Calculated properties

r²SCAN with half a core hole run on reduced-density amorphous InGaZnO4 (ρ = 5.24 g cm⁻³), O atom (neighbours Zn at 1.84 Å (which has 4 O), In at 2.09 Å (5 O), In at 2.14 Å (5 O); 2.79 Å from the defect) at an O vacancy (charge +2; the missing O was bonded to 1 Ga and 3 Zn; nearest metals Zn at 1.8 Å, Ga at 2.0 Å, Zn at 2.8 Å, Zn at 2.8 Å and In at 3.5 Å) (remark: such values missed their lab check; a learned potential made the glass; includes a lasting rearrangement of the glass) finished: O K-edge XANES onset shift (same atom, with defect minus without) = -0.43 eV, shift of the intensity-weighted mean energy of the O K-edge absorption vs. the same atom with the defect absent = 0.00 eV
transition-state theory on rev-vdW-DF2//r²SCAN+rVV10 run on hydroxylated monoclinic ZrO2(-111) with 4.5×10¹⁴ cm⁻² bridging OH groups, reaction O-H* + SiH(NMe2)3 → O-SiH(NMe2)2* + HNMe2 (first ligand exchange), 1.33 nm² cell (remark: r2SCAN+rVV10 missed its lab check on barriers; a more strongly bound state lies off this path) finished: lg(k/s⁻¹), adsorbed state → TS, at 100 °C = 4.2, lg(k/s⁻¹), adsorbed state → TS, at 200 °C = 5.9, lg(k/s⁻¹), adsorbed state → TS, at 300 °C = 7.0, lg(k/s⁻¹), adsorbed state → TS, at 400 °C = 7.8
r²SCAN ΔSCF run on amorphous multicomponent oxide with In, Ga and Zn cations in a mole ratio of 2:2:1, O atom (neighbours Ga at 1.88 Å (which has 4 O), Zn at 1.96 Å (4 O), In at 2.06 Å (6 O)), defect-free, quenched sample 4 (remark: not checked against measurements; a learned potential made the glass) finished: O 1s core-level binding energy shift relative to the O average in the defect-free film = -0.77 eV
HSE06 run on Si dangling bond (backed by two N and one O) near the interface of SiO2 on Si3N4, 0.7 Å into the amorphous Si3N4 from interface 2 (remark: one site in one model; this method missed its lab check) finished: ε(0/-1) − E_VBM, a-Si3N4 = 2.37 eV
r²SCAN-D4/SMD//B3LYP-D4 run on aqueous cleavage of the Si-O bond of Si-OH at a corner of the cage Si4O6, whose other corners bear H (a cluster model of SiO2) by HF2⁻, 3 further explicit waters, etchant at 1 mol/L, associative path (remark: this method missed its lab check) finished: free energy of the pre-reaction complex with respect to the isolated reactants at 25 °C = 5.8 kJ mol⁻¹, ΔG‡(TS1) vs. separated reactants (Si–F formation + H transfer, 25 °C) = 28.9 kJ mol⁻¹, ΔG of the first intermediate (adduct) vs. separated reactants at 25 °C = 0.2 kJ mol⁻¹, G_rel of the second TS (H transfer and Si–O bond formation, 25 °C, zero at the isolated reactants) = 16.0 kJ mol⁻¹, ΔG of the second intermediate vs. separated reactants (adduct, 25 °C) = -2.0 kJ mol⁻¹, ΔG‡ for Si-O cleavage with H transfer via TS3 measured from the separated reactants at 25 °C = 15.9 kJ mol⁻¹
r²SCAN+rVV10 run on Re/o-Hf0.5Zr0.5O2/Re stack in short circuit ((001)-oriented Pca2_1 film, (0001)-oriented metal), 8 cation planes thick, ordered alloy, hcp Re strained to fit the film, abrupt single-domain model, polarization counted from cubic fluorite, planes counted from the interface that the polarization points away from (remark: not checked against measurements; the electrode is strained by up to 5.5%) finished: out-of-plane component of the cation–anion relative polar displacement for cation layer 2 = 0.30 angstrom, out-of-plane component of the cation–anion relative polar displacement for cation layer 3 = 0.32 angstrom, out-of-plane component of the cation–anion relative polar displacement for cation layer 4 = 0.32 angstrom, out-of-plane component of the cation–anion relative polar displacement for cation layer 5 = 0.33 angstrom, out-of-plane component of the cation–anion relative polar displacement for cation layer 6 = 0.33 angstrom, out-of-plane component of the cation–anion relative polar displacement for cation layer 7 = 0.33 angstrom
rev-vdW-DF2 run on Ru(CO)5 on Ru(0001) with 10.1 preadsorbed H atoms per nm², 1.59 nm² cell (remark: this method missed its lab check on clean surfaces; a ligand is bound by another atom than usual; an adsorbed state may be short-lived; it may split as it lands; the search may have missed a lower arrangement of the layer) finished: surface binding energy of the adsorbate, E_b (negative if bound) = -3.80 eV
RPBE//rev-vdW-DF2 run on titanium monosilicide (TiSi) [Pnma, No. 62], (210) surface plane, outer planes as cut: Si2/Si2/Ti2/Ti2 at depths of 0.0/1.6/1.8/2.3 Å, axes: 6.5 × 3.6 × 5.0 Å (remark: not checked against measurements) finished: work function φ = 4.92 eV